Formula  Space group  System  Functional  Bulk modulus [GPa]  lab value
CuGeTeO6  C2  -  r²SCAN  140  -
Ni1 Ta1  Pm-3m, No. 221  -  r²SCAN  224  -
Ce1 In1 Ir1  P-62m, No. 189  -  PBE  110  -
Al1 Mg2 O6 Ta1  R3, No. 146  -  r²SCAN  178  -
P1 Re4  P63/mmc, No. 194  -  PBE  327  -
Be3 Fe1  P63/mmc, No. 194  -  r²SCAN  149  -
Ac1 Na1 Te2  Fm-3m, No. 225  -  r²SCAN+rVV10  44  -
cadmium sulphite  P21/c, No. 14  -  r²SCAN  47  -
Li1 P2 Pt2 Y1  P-3m1, No. 164  -  r²SCAN  133  -
Fe1 Pt1 Sn2 Ta2  R3m, No. 160  -  r²SCAN  180  -
As2 La2 Rh1  P63/mmc, No. 194  -  r²SCAN  92  -
Co4 Ni5 Se8  F-43m, No. 216  -  PBE  93  -
D022 HfGa3  I4/mmm  -  PBE  101  -
C1 F2 Y2  P-3m1, No. 164  -  r²SCAN+rVV10  129  -
Cd1 K2 Sn1 Te4  I-42m, No. 121  -  r²SCAN  18  -
C9 W10  R-3m, No. 166  -  r²SCAN  390  -
YCuAl  P-62m  -  PBE  83  -
GdYAl4  F-43m  -  r²SCAN  83  -
Pd2MnSn  Fm-3m  -  r²SCAN  141  -
Eu2AlTaO6  Fm-3m  -  r²SCAN  194  -
B8 Be3  P-43m, No. 215  nonmagnetic calculation  PBE  214  -
K1 La1 Te2  R-3m, No. 166  -  r²SCAN+rVV10  29  -
tetragonal tungstic oxide  P4/nmm, No. 129  -  r²SCAN  166  WO3 (P21/c): bulk modulus = 27 GPa
Zr2PdIn8  P4/mmm  no spin  r²SCAN  83  -
AlBF6  Fm-3m  -  PBE  143  -
RuP  Pnma  -  r²SCAN  206  -
hexagonal Y3Si5  -  -  r²SCAN  79  -
NaLiGeO3  C2/m  -  r²SCAN  125  -
C3 La2 N6  C2/m, No. 12  -  r²SCAN+rVV10  92  -
Ba1 Sn3  P63/mmc, No. 194  -  r²SCAN  33  -
Be3 Co1 Tc2  P63/mmc, No. 194  -  r²SCAN  246  -
Ge1 Na2 O6 Te1  R3, No. 146  -  r²SCAN  94  -